At the r2SCAN+D3(BJ)-ATM level, ordered LiIn₀.₅Al₀.₅Se₀.₅S₁.₅ [Cm, monoclinic] shows an energy relative to the composition-weighted average of Li₂InAlSe₄ and Li₂InAlS₄ in their I4̄2m forms of 2.888 meV per atom.